First-principles data

r2SCAN meta-GGA gives CdGeO3 perovskite (space group Pnma) an energy of formation of -1.56 eV/atom.
r2SCAN meta-GGA gives chalcopyrite AlInAs2 a density of 4.76 g/cm³, an energy above competing phases of 2 meV/atom and a cohesive energy of 3.44 eV/atom.
r2SCAN meta-GGA gives Sr4GeP4 (space group P-43n, cubic) a volume of 27.4 Å³/atom.
r²SCAN+U predicts that Co34LiBO36 (space group Pm, monoclinic) (remark: the magnetic order is undecided) has a net moment of 0.08 μB/atom.
r2SCAN meta-GGA predicts that Ti2GeSi (space group P2_1/m, monoclinic) has a net moment of 0.00 μB/atom.
r2SCAN meta-GGA predicts that ZrHfZnN3 (space group R3m, rhombohedral) has a net moment of 0.00 μB/atom.
r2SCAN meta-GGA gives AuNb2C (space group P-3m1, trigonal) an energy of formation of -0.45 eV/atom.
r²SCAN+rVV10 gives Sn2Hg3Ag4Se9 (space group P1, triclinic) a shear modulus of 10 GPa and a Young's modulus of 27 GPa.
r2SCAN meta-GGA gives Al2Ga2BeO7 (space group P2_1, monoclinic) an energy of formation of -2.66 eV/atom.
r²SCAN+D4 gives ZnSiO2(OH)2 (space group Pc) a density of 3.36 g/cm³.
r2SCAN meta-GGA gives Co2ZrGe2 (space group I4/mmm, tetragonal) an energy of formation of -0.42 eV/atom.
HISS gives Be2MgN2 (space group P-3m1, trigonal) a calculated band gap by HISS of 6.19 eV and a calculated excess of the least direct gap over the band gap by HISS of 1.41 eV.
HSE06+D3 predicts that HgZn2(SH)S2Cl (space group P21/m) has a net moment of 0.00 μB/atom.
r²SCAN+rVV10 gives GaS2 (space group P-1, triclinic) a net moment of 0.00 μB/atom.
r²SCAN+U gives Ti17CrO36 (space group Cm, monoclinic) a volume of 11.4 Å³/atom.
r²SCAN+rVV10 gives In2BiO3ClF2 (space group Pbcm, orthorhombic) a density of 7.10 g/cm³, an energy above competing phases of 28 meV/atom and a cohesive energy of 4.21 eV/atom.